Computed values

| compound | functional | remark | energy change of the surface reaction, each species adsorbed on its own [eV] |
|---|---|---|---|
| elementary step CH3CCH* + * → CH3CC* + H* on Ru(0001) | r2SCAN+rVV10//rev-vdW-DF2 | not checked against measurements | -0.20 |
| the reaction CCHCHCHCCHO* → CCCHCHCCHO* + H* on Mo(111) | rev-vdW-DF2 | not checked against measurements | -0.70 |